LDA gives WRh4Al3 (P4/mmm, #123) a computed band gap of 0.0 eV.
HSE gives MgZnBe2Se4 (I-4) a computed band gap of 3.6 eV.
PET-OMat-S (machine-learned potential) predicts that Ti6HfNb2In3 (Cmmm, #65) (-1.2% (001) biaxial strain) (remark: without LO-TO splitting) has a top optical phonon of 245 cm-1.
HISS predicts that ordered Mg0.5Zn0.5Se (Cm, #8) has a bulk modulus of 59 GPa.